formula	space group	system	method	formation energy [eV]
Cs2BrClF2	I4mm	neutral Cs vacancy (site 1 of 2), 30-atom cell, from the pure elements	DFT (r2SCAN)	5.7